Relaxed structures from a DFT study of Si on Ga's site next to Te on P's site in GaP (F-43m)

They can include metastable forms and reference structures, such as a clean host or a free molecule. Learned potentials proposed many of the starting structures, and made any amorphous part.

A periodic cell (Ga127P127SiTe), relaxed in DD-r2SCAN (10.7% exact exchange):
256
Lattice="-10.8878 10.8878 10.8878 10.8878 -10.8878 10.8878 10.8878 10.8878 -10.8878" pbc="T T T"
Ga 10.882 8.19 -8.19
P 12.263 6.841 -6.841
P 9.522 9.535 -6.811
Ga 10.812 5.553 -5.553
Ga 8.146 8.189 -5.452
Ga 8.163 13.61 -5.445
Ga 5.443 16.331 -5.444
P 6.795 4.08 -4.08
P 4.082 6.804 -4.082
P 9.508 6.836 -4.093
P 6.794 9.535 -4.08
P 4.08 12.251 -4.081
P 6.803 14.97 -4.083
Te 12.133 3.968 -3.967
Ga 5.431 2.713 -2.712
Ga 16.34 2.727 -2.726
Ga 2.721 5.443 -2.721
Ga 8.168 5.44 -2.742
Ga 5.446 8.158 -2.719
Ga 10.892 8.175 -2.726
Ga 2.723 10.885 -2.721
Ga 8.166 10.888 -2.723
Ga 5.444 13.609 -2.723
Ga 13.719 5.553 -2.646
Si 10.14 1.975 -1.974
P 1.362 1.364 -1.364
P 6.778 1.354 -1.353
P 17.691 1.362 -1.361
P 4.079 4.086 -1.359
P 6.811 6.793 -1.362
P 4.084 9.522 -1.361
P 9.527 9.526 -1.361
P 1.361 12.247 -1.361
P 6.807 12.248 -1.363
P 4.081 14.968 -1.363
P 12.249 1.345 -1.345
P 9.511 4.083 -1.345
P 15.001 4.093 -1.342
P 12.259 6.836 -1.342
Ga 5.426 -0.003 0.003
Ga 10.871 -0.021 0.021
Ga 16.323 0.004 -0.003
Ga 2.721 2.723 0.002
Ga 8.144 2.706 0.021
Ga 13.606 2.742 -0.003
Ga -0.001 5.446 0.003
Ga 5.444 5.438 0.007
Ga 10.907 5.44 -0.003
Ga 2.721 8.16 -0.004
Ga 8.169 8.157 -0.003
Ga 0.001 10.889 0.001
Ga 5.449 10.882 -0.005
Ga 2.724 13.605 -0.004
Ga 5.442 16.328 -0.004
Ga 2.718 19.053 -0.004
P 1.362 -1.348 1.349
P 6.806 -1.359 1.36
P 12.247 -1.385 1.386
P 17.686 -1.357 1.358
P 4.076 1.363 1.368
P 9.519 1.354 1.388
P 14.958 1.363 1.354
P 1.359 4.084 1.362
P 6.78 4.082 1.386
P 12.246 4.08 1.371
P -1.361 6.807 1.366
P 4.081 6.805 1.359
P 9.528 6.793 1.355
P 1.357 9.517 1.353
P 6.808 9.521 1.358
P -1.361 12.25 1.363
P 4.089 12.245 1.353
P 1.362 14.972 1.353
Ga 5.447 -2.718 2.718
Ga 10.89 -2.737 2.738
Ga 16.325 -2.719 2.72
Ga 2.718 0.005 2.723
Ga 8.162 -0.003 2.739
Ga 13.604 -0.007 2.722
Ga 19.047 0.006 2.716
Ga -0.002 2.723 2.722
Ga 5.428 2.725 2.738
Ga 10.878 2.713 2.735
Ga 16.324 2.72 2.72
Ga -2.718 5.444 2.728
Ga 2.72 5.445 2.723
Ga 8.158 5.439 2.722
Ga 13.61 5.445 2.725
Ga -0.003 8.169 2.73
Ga 5.446 8.16 2.72
Ga 10.885 8.158 2.72
Ga -2.719 10.892 2.731
Ga 2.73 10.868 2.699
Ga 8.171 10.882 2.716
Ga 0.004 13.614 2.713
Ga 5.468 13.605 2.698
Ga 2.724 16.335 2.704
P 4.119 14.985 4.047
P 6.811 -4.079 4.079
P 12.25 -4.094 4.094
P 17.687 -4.079 4.08
P 4.086 -1.355 4.079
P 9.528 -1.368 4.09
P 14.97 -1.359 4.085
P 1.357 1.363 4.085
P 6.797 1.363 4.09
P 12.251 1.359 4.086
P 17.688 1.362 4.082
P -1.36 4.081 4.086
P 4.071 4.085 4.094
P 9.524 4.086 4.086
P 14.969 4.082 4.083
P -4.082 6.804 4.084
P 1.359 6.805 4.084
P 6.806 6.805 4.085
P 12.247 6.804 4.083
P -1.36 9.534 4.096
P 4.086 9.522 4.08
P 9.527 9.522 4.082
P 1.371 12.23 4.052
P 6.812 12.245 4.076
P -4.077 12.251 4.096
P -1.38 14.981 4.052
Ga 2.831 13.535 5.335
Ga 5.461 -5.441 5.442
Ga 16.329 -5.443 5.443
Ga 2.724 -2.704 5.442
Ga 8.17 -2.723 5.448
Ga 13.61 -2.723 5.445
Ga -0.005 0.005 5.441
Ga 5.442 0.005 5.448
Ga 10.889 -0.001 5.445
Ga 16.325 0.004 5.445
Ga 8.164 2.723 5.445
Ga 13.608 2.721 5.445
Ga -0.001 5.443 5.445
Ga 5.443 5.445 5.445
Ga 10.886 5.443 5.445
Ga -2.73 8.166 5.45
Ga 2.722 8.164 5.443
Ga 8.169 8.16 5.445
Ga 13.608 8.165 5.444
Ga -5.444 10.881 5.45
Ga 0.019 10.891 5.448
Ga 5.466 10.868 5.435
Ga 10.887 10.885 5.443
Ga -2.719 13.63 5.448
Ga 10.889 -5.45 5.451
Ga 2.715 2.724 5.451
P 6.813 -6.803 6.804
P 12.249 -6.808 6.809
P 9.528 -4.085 6.808
P 4.119 -4.047 6.791
P 1.362 -1.353 6.804
P 12.249 -1.362 6.806
P 6.817 -1.348 6.804
P -1.363 1.362 6.805
P 4.081 1.363 6.808
P 9.529 1.364 6.804
P 1.357 4.084 6.809
P 6.803 4.084 6.806
P 12.245 4.08 6.804
P -1.364 6.802 6.802
P 4.081 6.805 6.806
P 9.528 6.803 6.807
P 14.959 6.794 6.803
P -4.108 9.503 6.807
P 1.358 9.518 6.808
P 6.812 9.517 6.808
P 12.247 9.526 6.804
P -1.377 12.233 6.805
P 4.113 12.231 6.795
Ga 2.718 10.891 8.146
Ga 10.887 -8.166 8.167
Ga 8.17 -5.441 8.171
Ga 5.468 -2.697 8.171
Ga 10.888 -2.721 8.167
Ga 2.724 0.005 8.171
Ga 8.173 0.008 8.167
Ga -0.001 2.722 8.167
Ga 5.444 2.723 8.167
Ga 10.887 2.722 8.166
Ga -2.724 5.444 8.165
Ga 2.72 5.443 8.167
Ga 8.162 5.446 8.166
Ga 13.603 5.438 8.165
Ga -5.46 8.151 8.163
Ga -0.01 8.154 8.176
Ga 5.436 8.169 8.169
Ga 10.886 8.167 8.165
Ga -8.167 10.886 8.165
Ga -2.744 10.867 8.183
Ga 8.165 10.889 8.165
P 9.527 -6.805 9.529
P 6.812 -4.076 9.532
P 12.246 -4.085 9.525
P 4.089 -1.353 9.532
P 9.528 -1.358 9.528
P 1.361 1.362 9.529
P 6.807 1.363 9.528
P -1.359 4.085 9.524
P 4.08 4.081 9.525
P 9.524 4.083 9.526
P -4.09 6.799 9.525
P 1.364 6.802 9.529
P 6.8 6.807 9.526
P 12.245 6.803 9.525
P -6.812 9.52 9.525
P -1.369 9.501 9.534
P 4.07 9.534 9.526
P 9.526 9.53 9.525
Ga 10.886 -10.88 10.88
Ga 8.165 -8.164 10.888
Ga 5.466 -5.435 10.908
Ga 2.73 -2.699 10.908
Ga 8.171 -2.716 10.894
Ga 0.001 0 10.888
Ga 5.449 0.006 10.894
Ga -2.715 2.721 10.88
Ga 2.723 2.722 10.891
Ga 8.166 2.723 10.888
Ga 0.001 5.444 10.89
Ga 5.437 5.444 10.884
Ga 10.883 5.447 10.883
Ga -2.726 8.149 10.891
Ga 2.716 8.166 10.895
Ga 8.16 8.172 10.882
P 9.526 -9.525 12.246
P -1.359 1.36 12.246
P -4.071 4.084 12.236
P 6.794 4.08 12.241
P -6.802 6.809 12.243
P 4.082 6.804 12.247
P 9.522 6.812 12.241
P 6.812 -6.808 12.259
P 4.086 -4.079 12.255
P 1.357 -1.353 12.259
P 6.808 -1.357 12.255
P 4.084 1.362 12.254
P 1.361 4.082 12.25
P -1.36 6.799 12.256
Ga 5.446 -2.719 13.616
Ga 2.721 0.004 13.616
Ga 0 2.721 13.609
Ga 5.446 2.72 13.618
Ga -2.718 5.44 13.611
Ga 2.722 5.443 13.611
Ga 8.146 5.453 13.587
P 4.081 -1.359 14.972
P 1.358 1.363 14.974
P -1.36 4.08 14.973
P 4.082 4.082 14.972
Ga -2.718 2.718 16.329
Ga 2.721 2.721 16.333
P -1.361 1.359 17.693
P 4.079 1.359 17.69

A periodic cell (Ga127P127SiTe, charge +2), relaxed in r2SCAN:
256
Lattice="-10.9039 10.9039 10.9039 10.9039 -10.9039 10.9039 10.9039 10.9039 -10.9039" pbc="T T T"
Ga 10.89 8.208 -8.207
P 12.277 6.846 -6.846
P 9.534 9.55 -6.82
Ga 10.711 5.629 -5.629
Ga 8.135 8.219 -5.467
Ga 8.172 13.631 -5.455
P 6.788 4.089 -4.089
Te 12.244 4.067 -4.066
P 9.499 6.863 -4.08
P 6.796 9.559 -4.086
P 6.813 14.991 -4.088
Ga 8.156 5.445 -2.757
Ga 5.429 2.719 -2.719
Ga 16.388 2.729 -2.729
Ga 5.453 8.17 -2.731
Ga 10.907 8.211 -2.729
Ga 2.728 10.898 -2.727
Ga 8.175 10.911 -2.729
Ga 5.451 13.629 -2.727
Ga 2.726 16.357 -2.726
Si 10.766 2.589 -2.588
Ga 13.806 5.629 -2.533
P 6.791 1.354 -1.354
P 12.219 1.363 -1.363
P 17.724 1.361 -1.361
P 9.541 4.042 -1.363
P 4.081 4.088 -1.361
P 6.826 6.8 -1.362
P 4.093 9.532 -1.365
P 9.538 9.547 -1.361
P 6.815 12.267 -1.364
P 4.088 14.991 -1.365
P 15.041 4.08 -1.321
P 12.257 6.863 -1.321
Ga 5.431 -0.015 0.015
Ga 10.859 -0.036 0.036
Ga 16.353 0.004 -0.004
Ga 2.719 2.724 0.002
Ga 8.141 2.681 0.036
Ga 13.622 2.757 0.022
Ga 5.447 5.445 -0.003
Ga 10.934 5.445 0.022
Ga 0.001 5.455 0.006
Ga 2.729 8.163 -0.012
Ga 8.182 8.176 -0.004
Ga 5.459 10.895 -0.009
Ga 2.731 13.622 -0.012
Ga 5.448 16.35 -0.002
Ga 2.72 19.079 -0.002
P 1.359 9.522 1.345
P 1.362 14.992 1.346
P 1.365 -1.352 1.352
P 6.808 -1.369 1.369
P 12.267 -1.365 1.365
P 17.711 -1.359 1.359
P -1.363 1.364 1.363
P 4.083 1.363 1.367
P 9.531 1.354 1.386
P 14.977 1.362 1.351
P 1.361 4.088 1.364
P 6.813 4.089 1.365
P 12.266 4.089 1.389
P -1.362 6.82 1.372
P 4.091 6.809 1.359
P 9.54 6.8 1.351
P 6.819 9.534 1.359
P 4.093 12.26 1.354
P 4.087 17.718 1.362
Ga 5.446 -2.732 2.732
Ga 10.897 -2.73 2.73
Ga 16.343 -2.718 2.718
Ga 2.72 0.003 2.729
Ga 8.163 -0.015 2.746
Ga 13.622 0.003 2.731
Ga 19.073 0.009 2.719
Ga -0.001 2.727 2.726
Ga 5.447 2.72 2.73
Ga 10.897 2.719 2.749
Ga 16.348 2.731 2.724
Ga 2.727 5.447 2.723
Ga 8.18 5.445 2.731
Ga -2.715 5.456 2.741
Ga 13.641 5.464 2.745
Ga 0.005 8.18 2.734
Ga 5.46 8.165 2.718
Ga 10.909 8.17 2.724
Ga -2.722 10.908 2.728
Ga 2.74 10.862 2.685
Ga 8.186 10.895 2.719
Ga 0.003 13.633 2.693
Ga 5.481 13.616 2.696
Ga 2.718 16.349 2.701
P 1.354 12.226 4.041
P -1.405 14.984 4.041
P 6.815 -4.09 4.09
P 12.266 -4.088 4.088
P 17.707 -4.082 4.082
P 4.087 -1.362 4.09
P 9.541 -1.367 4.095
P 14.986 -1.359 4.087
P 1.361 1.365 4.089
P 6.81 1.363 4.095
P 12.266 1.361 4.096
P 17.709 1.365 4.084
P -1.36 4.087 4.095
P 4.089 4.088 4.088
P 9.539 4.088 4.096
P 14.994 4.089 4.095
P -4.086 6.817 4.095
P 1.363 6.809 4.088
P 6.818 6.809 4.087
P 12.267 6.816 4.095
P 4.095 9.529 4.082
P 9.542 9.532 4.084
P -1.364 9.553 4.104
P -4.078 12.266 4.104
P 6.823 12.26 4.084
P 4.119 15.004 4.058
Ga 2.902 13.437 5.275
Ga 16.336 -5.44 5.44
Ga -0.009 0.012 5.447
Ga 16.341 0.012 5.448
Ga 2.737 8.159 5.44
Ga 8.189 8.163 5.448
Ga 5.492 10.862 5.437
Ga 10.905 10.898 5.449
Ga 5.476 -5.459 5.459
Ga 10.903 -5.451 5.451
Ga 2.718 -2.701 5.459
Ga 8.18 -2.729 5.458
Ga 13.624 -2.723 5.45
Ga 5.448 0.003 5.458
Ga 10.901 -0.002 5.459
Ga 2.726 2.726 5.451
Ga 8.175 2.724 5.459
Ga 13.627 2.729 5.458
Ga 0.003 5.446 5.454
Ga 5.455 5.447 5.45
Ga 10.906 5.45 5.458
Ga -5.449 5.454 5.457
Ga -2.724 8.173 5.459
Ga -5.457 10.907 5.459
Ga 0.031 10.882 5.459
Ga -2.748 13.661 5.459
P 6.831 -6.816 6.816
P 12.264 -6.813 6.814
P 4.119 -4.058 6.804
P 9.543 -4.089 6.816
P 14.987 -4.088 6.815
P 6.826 -1.352 6.813
P 12.266 -1.364 6.817
P 1.362 -1.346 6.816
P -1.367 1.366 6.814
P 4.088 1.365 6.816
P 9.543 1.366 6.817
P 14.987 1.367 6.818
P 1.364 4.086 6.814
P 6.813 4.088 6.817
P 12.268 4.09 6.818
P -6.815 6.816 6.816
P -1.365 6.808 6.816
P 4.09 6.809 6.815
P 9.544 6.81 6.817
P -4.091 9.539 6.815
P 1.363 9.515 6.815
P 6.832 9.522 6.818
P 12.265 9.54 6.816
P 4.137 12.226 6.824
P -1.363 12.267 6.862
Ga 2.718 10.882 8.147
Ga 10.903 -8.176 8.176
Ga 13.623 -5.454 8.175
Ga 8.189 -5.447 8.186
Ga 5.481 -2.696 8.192
Ga 10.905 -2.726 8.179
Ga 2.731 0.012 8.186
Ga 8.185 0.007 8.181
Ga 0.001 2.726 8.176
Ga 5.451 2.727 8.179
Ga 10.905 2.728 8.178
Ga -2.729 5.445 8.18
Ga 2.723 5.446 8.175
Ga 8.172 5.455 8.176
Ga -5.457 8.174 8.184
Ga -0.007 8.155 8.185
Ga 5.444 8.18 8.173
Ga 10.902 8.178 8.177
Ga -2.762 10.868 8.223
Ga 8.185 10.902 8.175
P 12.265 -9.538 9.538
P 9.544 -6.814 9.545
P 6.823 -4.084 9.548
P 12.264 -4.094 9.537
P 4.093 -1.354 9.548
P 9.541 -1.363 9.54
P 1.364 1.366 9.545
P 6.815 1.364 9.54
P 12.268 1.359 9.538
P -1.361 4.087 9.538
P 4.083 4.087 9.537
P 9.537 4.09 9.538
P -4.093 6.809 9.541
P 1.362 6.808 9.543
P 6.805 6.82 9.539
P 12.265 6.815 9.539
P -6.821 9.537 9.541
P -1.372 9.518 9.55
P 9.541 9.541 9.54
P 4.073 9.553 9.542
Ga 10.9 -10.897 10.897
Ga 8.185 -8.175 10.906
Ga 5.492 -5.437 10.946
Ga 2.74 -2.685 10.946
Ga 8.186 -2.719 10.913
Ga 0.002 0.007 10.906
Ga 5.459 0.009 10.913
Ga 10.906 -0.002 10.897
Ga -2.719 2.723 10.897
Ga 2.728 2.728 10.91
Ga 8.175 2.729 10.897
Ga -0.002 5.445 10.906
Ga 5.437 5.456 10.892
Ga 10.895 5.457 10.892
Ga -2.741 8.158 10.919
Ga 2.718 8.173 10.901
Ga 8.169 8.185 10.895
P 6.796 4.086 12.249
P 6.832 -6.818 12.286
P 4.095 -4.082 12.279
P 6.819 -1.359 12.274
P 1.359 -1.345 12.286
P -1.363 1.364 12.267
P 4.093 1.365 12.276
P 9.538 1.361 12.261
P -4.078 4.091 12.256
P 1.362 4.087 12.268
P -1.363 6.809 12.271
P 4.082 6.817 12.263
P 9.534 6.82 12.258
Ga 5.46 -2.718 13.642
Ga 2.729 0.012 13.645
Ga 0.001 2.725 13.63
Ga 5.453 2.731 13.637
Ga -2.724 5.446 13.633
Ga 2.72 5.454 13.627
Ga 8.135 5.467 13.589
P 4.091 -1.359 14.999
P 1.36 1.367 14.998
P -1.361 4.088 14.993
P 4.083 4.089 14.992
Ga 2.727 -2.723 16.361
Ga -2.714 2.718 16.351
Ga 2.72 2.729 16.358
P -1.36 1.359 17.718
P 4.081 1.361 17.72
Ga 2.719 -0.002 19.084

A periodic cell (Ga127P127SiTe), relaxed in r2SCAN:
256
Lattice="-10.9039 10.9039 10.9039 10.9039 -10.9039 10.9039 10.9039 10.9039 -10.9039" pbc="T T T"
Ga 10.898 8.202 -8.202
P 12.281 6.851 -6.851
P 9.536 9.549 -6.821
Ga 10.827 5.562 -5.561
Ga 8.157 8.201 -5.461
Ga 8.175 13.63 -5.453
Ga 5.45 16.355 -5.452
P 6.806 4.086 -4.086
P 4.088 6.814 -4.087
P 9.522 6.847 -4.099
P 6.804 9.549 -4.085
P 4.086 12.269 -4.087
P 6.813 14.992 -4.09
Te 12.148 3.97 -3.97
Ga 5.44 2.717 -2.716
Ga 16.365 2.731 -2.73
Ga 8.18 5.45 -2.745
Ga 2.725 5.451 -2.725
Ga 5.453 8.171 -2.723
Ga 10.908 8.187 -2.73
Ga 2.727 10.901 -2.725
Ga 8.178 10.904 -2.727
Ga 5.452 13.629 -2.727
Ga 13.739 5.562 -2.65
Si 10.157 1.979 -1.979
P 1.364 1.366 -1.366
P 6.789 1.356 -1.355
P 17.717 1.364 -1.363
P 4.086 4.092 -1.36
P 6.821 6.803 -1.364
P 4.09 9.537 -1.363
P 9.541 9.54 -1.363
P 1.362 12.265 -1.363
P 6.817 12.266 -1.365
P 4.087 14.99 -1.365
P 12.266 1.347 -1.346
P 9.524 4.089 -1.346
P 15.024 4.1 -1.344
P 12.277 6.847 -1.344
Ga 5.434 -0.003 0.003
Ga 10.888 -0.022 0.023
Ga 16.347 0.004 -0.003
Ga 2.725 2.727 0.002
Ga 8.155 2.711 0.023
Ga 13.627 2.746 -0.003
Ga 5.451 5.447 0.007
Ga 10.923 5.45 -0.003
Ga -0.001 5.453 0.003
Ga 2.725 8.172 -0.004
Ga 8.181 8.17 -0.003
Ga 0.001 10.905 0.001
Ga 5.457 10.899 -0.005
Ga 2.728 13.626 -0.005
Ga 5.45 16.352 -0.005
Ga 2.722 19.081 -0.005
P 1.364 -1.35 1.351
P 6.816 -1.361 1.362
P 12.266 -1.388 1.388
P 17.712 -1.359 1.36
P 4.082 1.365 1.37
P 9.533 1.356 1.389
P 14.98 1.364 1.357
P 1.361 4.09 1.364
P 6.789 4.088 1.388
P 12.264 4.087 1.372
P -1.363 6.817 1.368
P 4.087 6.815 1.362
P 9.542 6.803 1.357
P 1.359 9.531 1.355
P 6.818 9.535 1.36
P -1.363 12.267 1.364
P 4.095 12.263 1.355
P 1.364 14.994 1.355
Ga 5.455 -2.722 2.722
Ga 10.907 -2.741 2.742
Ga 16.35 -2.723 2.724
Ga 2.722 0.005 2.727
Ga 8.174 -0.003 2.743
Ga 13.624 -0.007 2.727
Ga 19.076 0.006 2.72
Ga -0.002 2.727 2.726
Ga 5.436 2.729 2.742
Ga 10.894 2.717 2.738
Ga 16.348 2.724 2.724
Ga 8.17 5.447 2.727
Ga -2.722 5.451 2.732
Ga 2.724 5.453 2.727
Ga 13.63 5.453 2.729
Ga -0.003 8.18 2.734
Ga 5.454 8.172 2.724
Ga 10.901 8.171 2.724
Ga -2.723 10.907 2.735
Ga 2.734 10.884 2.703
Ga 8.183 10.899 2.72
Ga 0.004 13.634 2.717
Ga 5.476 13.625 2.702
Ga 2.728 16.359 2.708
P 6.821 -4.085 4.085
P 12.269 -4.1 4.101
P 17.713 -4.085 4.086
P 4.092 -1.356 4.085
P 9.542 -1.37 4.096
P 14.992 -1.361 4.091
P 1.359 1.365 4.091
P 6.807 1.365 4.096
P 12.269 1.361 4.092
P 17.714 1.364 4.088
P -1.362 4.087 4.092
P 4.077 4.091 4.101
P 9.538 4.092 4.092
P 14.991 4.088 4.089
P -4.088 6.814 4.09
P 1.361 6.815 4.091
P 6.816 6.815 4.091
P 12.265 6.814 4.089
P -1.362 9.547 4.101
P 4.092 9.536 4.086
P 9.541 9.537 4.088
P 1.373 12.248 4.058
P -4.083 12.268 4.101
P 6.822 12.263 4.082
P -1.382 15.003 4.058
P 4.125 15.007 4.053
Ga 2.835 13.554 5.342
Ga 5.469 -5.449 5.45
Ga 2.728 -2.708 5.45
Ga -0.005 0.005 5.449
Ga 5.474 10.884 5.443
Ga 10.905 -5.458 5.459
Ga 16.353 -5.451 5.451
Ga 8.182 -2.727 5.456
Ga 13.63 -2.727 5.453
Ga 5.45 0.005 5.456
Ga 10.905 -0.001 5.453
Ga 16.349 0.004 5.453
Ga 2.719 2.728 5.459
Ga 8.176 2.727 5.453
Ga 13.628 2.725 5.453
Ga -0.002 5.452 5.454
Ga 5.45 5.453 5.453
Ga 10.902 5.451 5.453
Ga -2.734 8.178 5.457
Ga 2.726 8.176 5.451
Ga 8.181 8.172 5.453
Ga 13.628 8.177 5.451
Ga -5.453 10.897 5.457
Ga 0.019 10.907 5.455
Ga 10.903 10.901 5.451
Ga -2.723 13.649 5.455
P 6.823 -6.813 6.814
P 12.267 -6.818 6.819
P 4.125 -4.052 6.801
P 9.542 -4.091 6.818
P 1.364 -1.354 6.814
P 6.827 -1.35 6.814
P 12.267 -1.364 6.816
P -1.365 1.364 6.815
P 4.087 1.365 6.818
P 9.543 1.366 6.814
P 1.359 4.09 6.819
P 6.813 4.09 6.816
P 12.263 4.086 6.814
P -1.366 6.812 6.812
P 4.087 6.815 6.816
P 9.542 6.812 6.817
P 14.981 6.804 6.813
P -4.114 9.516 6.816
P 1.36 9.532 6.818
P 6.822 9.531 6.818
P 12.265 9.54 6.814
P 4.12 12.248 6.805
P -1.38 12.251 6.815
Ga 10.904 -8.178 8.179
Ga 8.182 -5.449 8.183
Ga 5.476 -2.701 8.183
Ga 10.904 -2.725 8.179
Ga 2.728 0.005 8.183
Ga 8.185 0.008 8.179
Ga -0.001 2.726 8.179
Ga 5.452 2.727 8.179
Ga 10.903 2.726 8.178
Ga 13.623 5.445 8.177
Ga -2.728 5.452 8.177
Ga 2.724 5.452 8.179
Ga 8.175 5.453 8.178
Ga -5.468 8.162 8.175
Ga -0.01 8.166 8.188
Ga 5.444 8.18 8.181
Ga 10.902 8.179 8.177
Ga -8.179 10.902 8.177
Ga -2.749 10.882 8.194
Ga 2.723 10.907 8.159
Ga 8.177 10.905 8.177
P 9.541 -6.815 9.543
P 6.822 -4.082 9.545
P 12.264 -4.091 9.539
P 4.095 -1.355 9.545
P 9.543 -1.36 9.542
P 1.362 1.364 9.543
P 6.817 1.365 9.542
P -1.361 4.091 9.538
P 4.086 4.087 9.539
P 9.539 4.089 9.541
P -4.096 6.809 9.539
P 1.365 6.812 9.543
P 6.81 6.817 9.541
P 12.263 6.813 9.539
P -6.822 9.534 9.539
P -1.371 9.516 9.549
P 4.077 9.547 9.54
P 9.54 9.544 9.539
Ga 10.902 -10.896 10.896
Ga 8.177 -8.177 10.904
Ga 5.474 -5.443 10.924
Ga 2.734 -2.703 10.924
Ga 8.183 -2.72 10.91
Ga 0.001 0 10.904
Ga 5.457 0.006 10.91
Ga -2.719 2.725 10.896
Ga 2.727 2.726 10.907
Ga 8.178 2.727 10.904
Ga 0.001 5.452 10.906
Ga 5.445 5.451 10.9
Ga 10.899 5.455 10.899
Ga -2.73 8.161 10.907
Ga 2.72 8.178 10.911
Ga 8.172 8.184 10.898
P 9.54 -9.539 12.264
P 6.822 -6.818 12.277
P 4.092 -4.085 12.273
P 1.359 -1.355 12.277
P 6.818 -1.359 12.273
P -1.361 1.363 12.264
P 4.09 1.364 12.272
P -4.077 4.09 12.254
P 1.363 4.088 12.268
P 6.804 4.086 12.259
P -6.812 6.819 12.261
P -1.361 6.809 12.274
P 4.088 6.814 12.265
P 9.536 6.822 12.259
Ga 5.454 -2.723 13.636
Ga 2.725 0.004 13.636
Ga 0 2.725 13.63
Ga 5.453 2.724 13.638
Ga -2.722 5.448 13.631
Ga 2.726 5.451 13.631
Ga 8.158 5.461 13.607
P 4.087 -1.361 14.993
P 1.361 1.365 14.996
P -1.362 4.086 14.995
P 4.088 4.088 14.994
Ga -2.722 2.722 16.353
Ga 2.725 2.725 16.357
P -1.363 1.361 17.719
P 4.086 1.361 17.716
